Formula & System & Theory & Shortest nonbonded distance from adsorbate C to surface Ag [Å] \\
\hline
RuCp2 adsorbed on bare Ag(111) & coverage 0.87 per nm², intact & r2SCAN+rVV10 & 2.96 \\